Formula & Symmetry & Case & Functional & Result \\
\hline
TiNb & - & (110) film, about 10 Å thick & HSE12s & density of states within about 0.2 eV of the Fermi level 1.286 states/eV per atom \\
Sr2Ir3PtGa4 & P-4m2 & Li_Ga (site 1 of 3), 1 in 16 & HSE & substitution energy 1.19 eV \\
SrLa2P & R3m & - & GGA-PBEsol & energy of formation -0.71 eV per atom \\
Ti4TaN4 & I4/m & - & GGA-PBEsol & bulk modulus 271 GPa \\